Calculations on Rh on Hf's site in HfO2 in P42/nmc with r²SCAN yield a shortest Rh–O separation, defect charge +4 of 1.88 Å, a displacement of Rh from the lattice site in charge state +4 of 0.39 Å, a shortest Rh–O separation, defect charge +3 of 1.91 Å, a displacement of Rh from the lattice site in charge state +3 of 0.30 Å, a shortest Rh–O separation, defect charge +1 of 1.87 Å and a displacement of Rh from the lattice site in charge state +1 of 0.35 Å.

Calculations on Rh on Be's site in wurtzite BeO in P63mc with r²SCAN yield a shortest Rh–O separation, defect charge -3 of 2.03 Å and a displacement of Rh from the lattice site in charge state -3 of 0.36 Å.

Calculations on Rh on Pb's site in tetragonal PbTiO3 in P4mm with DD-RSH-CAM yield a shortest Rh–O separation, defect charge -1 of 2.03 Å and a displacement of Rh from the lattice site in charge state -1 of 1.52 Å.

Calculations on substitutional rhodium on the zirconium site (Rh(Zr)) in HfO4Zr in P-1, No. 2 (an ordered alloy) with DD-RSH-CAM (remark: this charge state isn't settled) yield a shortest Rh–O separation, defect charge -3 of 2.00 Å, a displacement of Rh from the lattice site in charge state -3 of 0.89 Å, a shortest Rh–O separation, defect charge -5 of 1.94 Å and a displacement of Rh from the lattice site in charge state -5 of 1.34 Å.